Formula	Case	Functional	Remark	NQCC C_Q for Ga-71 [MHz]
non-crystalline InGaZnO<sub>4</sub> formed by cooling at 270 kelvin per picosecond	Ga atom (bonded to 4 O; 3.00 Å from the defect) at interstitial H (charge -1; as H on metal; nearest metals Zn at 1.7 Å, In at 1.8 Å, Ga at 3.0 Å, Zn at 3.0 Å and Ga at 3.5 Å)	HSE06 on r²SCAN geometries	such values missed their lab check; a learned potential made the glass; usually not the lowest form at this charge	12.6